Calculated properties

the CoNi$_2$Si$_6$(10-10) surface (P-3m1, #164) (thickness t = 9.8 Å) was studied in DFT-r2SCAN, where its computed electronic band gap equals 0.00 eV.